Within LDA, monoclinic Hf0.5Zr0.5O2 of space group P21/c doped with Y (6.25% of cation sites) and Ge (3.12% of cation sites), compensated by vacancies on 1.56% of O sites (fully relaxed, single Zr15Hf14Y2GeO63 SQS) (remark: not checked against measurements) is found to have a pseudocubic short-axis length of 5.098 Å, an intermediate-length cell edge in the pseudocubic setting of 5.165 Å and a length of the longest pseudocubic cell edge of 5.245 Å.
t-phase HfO2 (P42/nmc) with 6.25% Y (cation-site basis) and 1.56% compensating O vacancies (O-site basis) (fully relaxed, single Hf30Y2O63 SQS) was studied in HSE (remark: not checked against measurements; the tetragonal cell is distorted, and is tetragonal only on average), where its pseudocubic short-axis length equals 5.080 Å, its intermediate-length cell edge in the pseudocubic setting equals 5.101 Å and its length of the longest pseudocubic cell edge equals 5.179 Å.
Within LDA, Hf0.5Zr0.5O2 in the antipolar Pbca structure with a cation-site Si doping level of 6.25% (Hf15Zr15Si2O64 SQS supercell, one configuration, matched to the polar phase's (111) plane at -3% biaxial strain, own lowest-energy orientation) (remark: not checked against measurements) is found to have a pseudocubic short-axis length of 4.902 Å, an intermediate-length cell edge in the pseudocubic setting of 4.951 Å and a length of the longest pseudocubic cell edge of 5.123 Å.
Within r²SCAN, monoclinic P21/c Hf0.5Zr0.5O2 with 3.12% cation-site Sr doping and 1.56% of O sites vacant for charge compensation (Zr16Hf15SrO63 SQS supercell, one configuration, matched to the polar phase's (001) plane at 0% biaxial strain, own lowest-energy orientation) (remark: not checked against measurements) is found to have a pseudocubic short-axis length of 5.057 Å, an intermediate-length cell edge in the pseudocubic setting of 5.278 Å and a length of the longest pseudocubic cell edge of 5.309 Å.
monoclinic P21/c ZrO2 with 6.25% Sc substitution on the cation sublattice and, on the O sublattice, 1.56% charge-compensating plus 1.56% uncompensated vacancies (fully relaxed, single Zr30Sc2O62 SQS) was studied in HSE (remark: not checked against measurements), where its pseudocubic short-axis length equals 5.153 Å, its intermediate-length cell edge in the pseudocubic setting equals 5.188 Å and its length of the longest pseudocubic cell edge equals 5.316 Å.
(Y,Sc):ZrO2, tetragonal P42/nmc, 3.12% Y plus 3.12% Sc cation-site substitution with compensating vacancies on 1.56% of O sites (fully relaxed, single Zr30YScO63 SQS) was studied in HSE (remark: not checked against measurements), where its pseudocubic short-axis length equals 5.083 Å, its intermediate-length cell edge in the pseudocubic setting equals 5.083 Å and its length of the longest pseudocubic cell edge equals 5.184 Å.
Within GGA-PBEsol, Pbcn HfO2 with 6.25% W on the cation sublattice and 3.12% of the cation sites left vacant for charge compensation (fully relaxed, single Hf29W2O64 SQS) (remark: not checked against measurements) is found to have a pseudocubic short-axis length of 4.941 Å, an intermediate-length cell edge in the pseudocubic setting of 5.142 Å and a length of the longest pseudocubic cell edge of 5.608 Å.
La/Ga co-doped Hf0.5Zr0.5O2 (6.25/6.25 cat.%, antipolar o-phase, Pbca) with 3.12% of its O sites vacant for charge balance (fully relaxed, single Hf14Zr14La2Ga2O62 SQS) was studied in r2SCAN+rVV10 (remark: not checked against measurements), where its pseudocubic short-axis length equals 5.053 Å, its intermediate-length cell edge in the pseudocubic setting equals 5.121 Å and its length of the longest pseudocubic cell edge equals 5.213 Å.
t-phase ZrO2 (space group P42/nmc) with 12.5 cation% Ce (fully relaxed, single Zr28Ce4O64 SQS) was studied in GGA-PBEsol, where its pseudocubic short-axis length equals 5.111 Å, its intermediate-length cell edge in the pseudocubic setting equals 5.115 Å and its length of the longest pseudocubic cell edge equals 5.201 Å.
Within r2SCAN+rVV10, t-phase ZrO2 (space group P42/nmc) with 12.5 cation% Ti (Zr28Ti4O64 SQS supercell, one configuration, matched to the polar phase's (001) plane at -2% biaxial strain, own lowest-energy orientation) (remark: not checked against measurements) is found to have a pseudocubic short-axis length of 4.916 Å, an intermediate-length cell edge in the pseudocubic setting of 5.126 Å and a length of the longest pseudocubic cell edge of 5.155 Å.
antipolar orthorhombic (Pbca) ZrO2 doped with 6.25 cat.% Al, charge-compensated by oxygen vacancies on 1.56% of the O sites (Zr30Al2O63 SQS supercell, one configuration, matched to the polar phase's (001) plane at +3% biaxial strain, own lowest-energy orientation) was studied in r2SCAN+rVV10 (remark: not checked against measurements), where its pseudocubic short-axis length equals 4.893 Å, its intermediate-length cell edge in the pseudocubic setting equals 5.195 Å and its length of the longest pseudocubic cell edge equals 5.414 Å.
Within r2SCAN+rVV10, antipolar orthorhombic (Pbca) Hf0.5Zr0.5O2 with Gd on 6.25% of the cation sites and compensating vacancies on 1.56% of the O sites (stress-free, one quasi-random Hf15Zr15Gd2O63 cell) (remark: not checked against measurements) is found to have a pseudocubic short-axis length of 5.032 Å, an intermediate-length cell edge in the pseudocubic setting of 5.097 Å and a length of the longest pseudocubic cell edge of 5.258 Å.
ZrO2 in the monoclinic P21/c phase, Nb substituting on 6.25% of cation sites and N on 3.12% of anion sites (fully relaxed, single Zr30Nb2O62N2 SQS) was studied in HSE (remark: not checked against measurements), where its pseudocubic short-axis length equals 5.138 Å, its intermediate-length cell edge in the pseudocubic setting equals 5.184 Å and its length of the longest pseudocubic cell edge equals 5.322 Å.
non-polar orthorhombic (Pbcn) Hf0.5Zr0.5O2 with Ti on 6.25% of the cation sites (clamped to the polar phase's (111) plane at +3% biaxial strain, in its own lowest orientation, one quasi-random Hf15Zr15Ti2O64 cell) was studied in r²SCAN (remark: not checked against measurements), where its pseudocubic short-axis length equals 5.024 Å, its intermediate-length cell edge in the pseudocubic setting equals 5.199 Å and its length of the longest pseudocubic cell edge equals 5.593 Å.
Within GGA-PBEsol, centrosymmetric orthorhombic (Pbcn) Hf0.5Zr0.5O2 with Zn dopants on 3.12% of the metal sites and dopant-compensating vacancies on 1.56% of the O sites (fully relaxed, single Zr16Hf15ZnO63 SQS) (remark: not checked against measurements) is found to have a pseudocubic short-axis length of 4.959 Å, an intermediate-length cell edge in the pseudocubic setting of 5.191 Å and a length of the longest pseudocubic cell edge of 5.662 Å.
the P21/c monoclinic phase of HfO2 with Y dopants on 6.25% of cation sites and Nb co-dopants on 6.25% (fully relaxed, single Hf28Y2Nb2O64 SQS) was studied in LDA (remark: not checked against measurements), where its pseudocubic short-axis length equals 5.057 Å, its intermediate-length cell edge in the pseudocubic setting equals 5.153 Å and its length of the longest pseudocubic cell edge equals 5.218 Å.
Within GGA-PBEsol, the P21/c monoclinic phase of Hf0.5Zr0.5O2 with Al dopants on 12.5% of cation sites and W co-dopants on 6.25% (fully relaxed, single Hf13Zr13Al4W2O64 SQS) (remark: not checked against measurements) is found to have a pseudocubic short-axis length of 5.068 Å, an intermediate-length cell edge in the pseudocubic setting of 5.103 Å and a length of the longest pseudocubic cell edge of 5.295 Å.
Within HSE, t-phase ZrO2 (P42/nmc) with 9.38% Mg (cation-site basis) and 4.69% compensating O vacancies (O-site basis) (fully relaxed, single Zr29Mg3O61 SQS) (remark: not checked against measurements; the tetragonal cell is distorted, and is tetragonal only on average) is found to have a pseudocubic short-axis length of 5.072 Å, an intermediate-length cell edge in the pseudocubic setting of 5.083 Å and a length of the longest pseudocubic cell edge of 5.131 Å.
Within LDA, Pbca Hf0.5Zr0.5O2 doped with 6.25% Al on the cation sublattice, with 1.56% charge-compensating plus 1.56% uncompensated vacancies on the O sublattice (fully relaxed, single Hf15Zr15Al2O62 SQS) (remark: not checked against measurements) is found to have a pseudocubic short-axis length of 4.950 Å, an intermediate-length cell edge in the pseudocubic setting of 4.997 Å and a length of the longest pseudocubic cell edge of 5.162 Å.
Within GGA-PBEsol, monoclinic (P21/c) Hf0.5Zr0.5O2 with Tm on 18.8% of the cation sites and compensating vacancies on 4.69% of the O sites (stress-free, one quasi-random Hf13Zr13Tm6O61 cell) (remark: not checked against measurements) is found to have a pseudocubic short-axis length of 5.177 Å, an intermediate-length cell edge in the pseudocubic setting of 5.204 Å and a length of the longest pseudocubic cell edge of 5.320 Å.
Within r2SCAN+rVV10, polar orthorhombic ZrO2 (space group 29) with cation-site Mg at 3.12% and compensating O vacancies on 1.56% of the O sublattice (Zr31MgO63 SQS supercell, one configuration, matched to the polar phase's (111) plane at 0% biaxial strain, own lowest-energy orientation) (remark: not checked against measurements) is found to have a pseudocubic short-axis length of 5.064 Å, an intermediate-length cell edge in the pseudocubic setting of 5.091 Å and a length of the longest pseudocubic cell edge of 5.264 Å.
antipolar orthorhombic HfO2 (Pbca) with 6.25% of the cations replaced by La and 3.12% of the anions by F (fully relaxed, single Hf30La2O62F2 SQS) was studied in r²SCAN (remark: not checked against measurements), where its pseudocubic short-axis length equals 5.057 Å, its intermediate-length cell edge in the pseudocubic setting equals 5.115 Å and its length of the longest pseudocubic cell edge equals 5.256 Å.
Within GGA-PBEsol, antipolar orthorhombic (Pbca) HfO2 with Mg on 3.12% of the cation sites and compensating vacancies on 1.56% of the O sites (clamped to the polar phase's (111) plane at -2% biaxial strain, in its own lowest orientation, one quasi-random Hf31MgO63 cell) (remark: not checked against measurements) is found to have a pseudocubic short-axis length of 4.963 Å, an intermediate-length cell edge in the pseudocubic setting of 5.023 Å and a length of the longest pseudocubic cell edge of 5.179 Å.
Within r2SCAN+rVV10, scandium and phosphorus co-doped tetragonal-phase HfO2 (P42/nmc), at 9.38% and 9.38% of cation sites, respectively (fully relaxed, single Hf26Sc3P3O64 SQS) (remark: not checked against measurements; the tetragonal cell is distorted, and is tetragonal only on average) is found to have a pseudocubic short-axis length of 5.004 Å, an intermediate-length cell edge in the pseudocubic setting of 5.094 Å and a length of the longest pseudocubic cell edge of 5.165 Å.
Within r²SCAN, m-HfO2 (P21/c) (ε_xx = ε_yy = -3% referred to the polar phase's (011) plane, this phase's own lowest-energy orientation) (remark: not checked against measurements) is found to have a pseudocubic short-axis length of 5.089 Å, an intermediate-length cell edge in the pseudocubic setting of 5.146 Å and a length of the longest pseudocubic cell edge of 5.382 Å.
Within HSE, t-phase Hf0.5Zr0.5O2 (P42/nmc) with 6.25% Fe (cation-site basis) and 1.56% compensating O vacancies (O-site basis) (fully relaxed, single Hf15Zr15Fe2O63 SQS) (remark: not checked against measurements; the tetragonal cell is distorted, and is tetragonal only on average) is found to have a pseudocubic short-axis length of 5.073 Å, an intermediate-length cell edge in the pseudocubic setting of 5.085 Å and a length of the longest pseudocubic cell edge of 5.207 Å.
La/Gd co-doped o-HfO2 (nonpolar Pbcn, 3.12 cation% La, 3.12 cation% Gd, 1.56% of O sites vacant for charge compensation) (fully relaxed, single Hf30LaGdO63 SQS) was studied in GGA-PBEsol (remark: not checked against measurements), where its pseudocubic short-axis length equals 4.957 Å, its intermediate-length cell edge in the pseudocubic setting equals 5.210 Å and its length of the longest pseudocubic cell edge equals 5.670 Å.
the P21/c monoclinic phase of ZrO2 with Sc dopants on 3.12% of cation sites and Ta co-dopants on 3.12% (fully relaxed, single Zr30ScTaO64 SQS) was studied in r2SCAN+rVV10 (remark: not checked against measurements), where its pseudocubic short-axis length equals 5.123 Å, its intermediate-length cell edge in the pseudocubic setting equals 5.221 Å and its length of the longest pseudocubic cell edge equals 5.288 Å.
monoclinic P21/c Hf0.5Zr0.5O2 with 6.25% cation-site Pb doping and 3.12% of O sites vacant for charge compensation (fully relaxed, single Hf15Zr15Pb2O62 SQS) was studied in r2SCAN+rVV10 (remark: not checked against measurements), where its pseudocubic short-axis length equals 5.082 Å, its intermediate-length cell edge in the pseudocubic setting equals 5.244 Å and its length of the longest pseudocubic cell edge equals 5.270 Å.
t-phase HfO2 (P42/nmc) with 6.25% Nd (cation-site basis) and 1.56% compensating O vacancies (O-site basis) (fully relaxed, single Hf30Nd2O63 SQS) was studied in r²SCAN (remark: not checked against measurements; the tetragonal cell is distorted, and is tetragonal only on average), where its pseudocubic short-axis length equals 5.116 Å, its intermediate-length cell edge in the pseudocubic setting equals 5.121 Å and its length of the longest pseudocubic cell edge equals 5.165 Å.
polar orthorhombic ZrO2 (space group 29) with cation-site Sr at 3.12% and compensating O vacancies on 1.56% of the O sublattice (Zr31SrO63 SQS supercell, one configuration, matched to the polar phase's (001) plane at -3% biaxial strain, own lowest-energy orientation) was studied in LDA (remark: not checked against measurements), where its pseudocubic short-axis length equals 4.871 Å, its intermediate-length cell edge in the pseudocubic setting equals 5.066 Å and its length of the longest pseudocubic cell edge equals 5.285 Å.
tetragonal Hf0.5Zr0.5O2 in P42/nmc with Ge at 3.12% of the cation sites and uncompensated O vacancies at 1.56% of the O sites (fully relaxed, single Zr16Hf15GeO63 SQS) was studied in LDA (remark: not checked against measurements), where its pseudocubic short-axis length equals 5.017 Å, its intermediate-length cell edge in the pseudocubic setting equals 5.020 Å and its length of the longest pseudocubic cell edge equals 5.099 Å.